Calculated properties

Task: estimate the PBE result for a (100) slab of Li2CaGeO4 (lithium calcium germanate) (I-42m) (film thickness 5.1 Å).
Answer: computed energy band gap 3.4 eV